Sr$_{2}$MgRh$_{4}$Bi$_{3}$ (space group P$\bar{4}$m2) by DFT-r2SCAN => electric field gradient V$_{zz}$ at Sr 1.28 ×10²¹ V/m², (V$_{xx}$ − V$_{yy}$)/V$_{zz}$ at the Sr site 0.01, magnitude of C$_{Q}$(Sr) 9.44 MHz, highest-frequency Sr NQR line 1.57 MHz, electric field gradient V$_{zz}$ at Mg 0.28 ×10²¹ V/m², (V$_{xx}$ − V$_{yy}$)/V$_{zz}$ at the Mg site 0.00
AgBi2Se4 (space group C2/m) by r²SCAN+rVV10 => electric field gradient V$_{zz}$ at Ag 4.04 ×10²¹ V/m², (V$_{xx}$ − V$_{yy}$)/V$_{zz}$ at the Ag site 0.46, electric field gradient V$_{zz}$ at Bi 7.14 ×10²¹ V/m², (V$_{xx}$ − V$_{yy}$)/V$_{zz}$ at the Bi site 0.28, magnitude of C$_{Q}$(Bi) 72.8 MHz, highest-frequency Bi NQR line 12.1 MHz
Sr$_{3}$PtAl$_{3}$Ge$_{2}$ (space group P$\bar{6}$2m) by DFT-r2SCAN => electric field gradient V$_{zz}$ at Sr 2.02 ×10²¹ V/m², (V$_{xx}$ − V$_{yy}$)/V$_{zz}$ at the Sr site 0.89, magnitude of C$_{Q}$(Sr) 14.9 MHz, highest-frequency Sr NQR line 2.32 MHz, electric field gradient V$_{zz}$ at Al -1.92 ×10²¹ V/m², (V$_{xx}$ − V$_{yy}$)/V$_{zz}$ at the Al site 0.49
Mg2ZnAsN (space group P4/mmm) by DFT-r2SCAN => electric field gradient V$_{zz}$ at N 4.80 ×10²¹ V/m², (V$_{xx}$ − V$_{yy}$)/V$_{zz}$ at the N site 0.00, magnitude of C$_{Q}$(N) 2.37 MHz, highest-frequency N NQR line 1.78 MHz
Na$_{6}$VO$_{5}$Br (space group F$\bar{4}$3m) by DFT-r2SCAN => electric field gradient V$_{zz}$ at Na 2.51 ×10²¹ V/m², (V$_{xx}$ − V$_{yy}$)/V$_{zz}$ at the Na site 0.42, magnitude of C$_{Q}$(Na) 6.31 MHz, highest-frequency Na NQR line 3.25 MHz, electric field gradient V$_{zz}$ at V 0.00 ×10²¹ V/m², electric field gradient V$_{zz}$ at Br 0.00 ×10²¹ V/m²
LuCu5 (space group F-43m) by DFT-r2SCAN => electric field gradient V$_{zz}$ at Lu 0.00 ×10²¹ V/m²
La4Co3Ni (space group Pmm2) by DFT-r2SCAN => electric field gradient V$_{zz}$ at Ni 2.69 ×10²¹ V/m², (V$_{xx}$ − V$_{yy}$)/V$_{zz}$ at the Ni site 0.85, magnitude of C$_{Q}$(Ni) 10.5 MHz, highest-frequency Ni NQR line 5.87 MHz
InCrVCl$_{6}$ (space group P312) by r²SCAN+U+rVV10 => electric field gradient V$_{zz}$ at In -3.27 ×10²¹ V/m², (V$_{xx}$ − V$_{yy}$)/V$_{zz}$ at the In site 0.00, magnitude of C$_{Q}$(In) 61.0 MHz, highest-frequency In NQR line 10.2 MHz, electric field gradient V$_{zz}$ at Cr 0.27 ×10²¹ V/m², (V$_{xx}$ − V$_{yy}$)/V$_{zz}$ at the Cr site 0.00
Mg2In2Se4S (space group P-3m1) by r²SCAN+rVV10 => electric field gradient V$_{zz}$ at Mg 0.29 ×10²¹ V/m², (V$_{xx}$ − V$_{yy}$)/V$_{zz}$ at the Mg site 0.00, magnitude of C$_{Q}$(Mg) 1.39 MHz, highest-frequency Mg NQR line 0.417 MHz, electric field gradient V$_{zz}$ at In -10.5 ×10²¹ V/m², (V$_{xx}$ − V$_{yy}$)/V$_{zz}$ at the In site 0.00
SrHgSiS4 (space group Ama2) by r²SCAN+rVV10 => electric field gradient V$_{zz}$ at Sr -3.45 ×10²¹ V/m², (V$_{xx}$ − V$_{yy}$)/V$_{zz}$ at the Sr site 0.70, magnitude of C$_{Q}$(Sr) 25.4 MHz, highest-frequency Sr NQR line 4.06 MHz, electric field gradient V$_{zz}$ at Si -1.18 ×10²¹ V/m², (V$_{xx}$ − V$_{yy}$)/V$_{zz}$ at the Si site 0.91
Li$_{2}$MnPuSe$_{4}$ (space group P2/m) by DFT-r2SCAN => electric field gradient V$_{zz}$ at Mn -0.70 ×10²¹ V/m², (V$_{xx}$ − V$_{yy}$)/V$_{zz}$ at the Mn site 0.77, magnitude of C$_{Q}$(Mn) 5.58 MHz, highest-frequency Mn NQR line 1.53 MHz
ScTiCu$_{4}$ZnAl (space group P4/mmm) by DFT-r2SCAN => electric field gradient V$_{zz}$ at Sc -0.26 ×10²¹ V/m², (V$_{xx}$ − V$_{yy}$)/V$_{zz}$ at the Sc site 0.00, magnitude of C$_{Q}$(Sc) 1.38 MHz, highest-frequency Sc NQR line 0.296 MHz, electric field gradient V$_{zz}$ at Ti 0.07 ×10²¹ V/m², (V$_{xx}$ − V$_{yy}$)/V$_{zz}$ at the Ti site 0.00